Computed values

| Crystal | Symmetry | Theory | Mean atomic volume [Å³ per atom] |
|---|---|---|---|
| Pb2SeS | P4/mmm | DFT-PBE | 28.7 |